At the r²SCAN level, the Cu-F complex (substitutional Cu and off-center substitutional F on two Mo sites) in Mo (space group Im-3m) (108-site cell, d_pair = 3.72 Å, site-to-site distance 4.46 Å, 3 host neighbors in common, CN(F–Mo) = 5) shows a closest F-Mo contact of 2.19 Å and a distance of the fluorine atom from its nominal lattice position of 1.06 Å.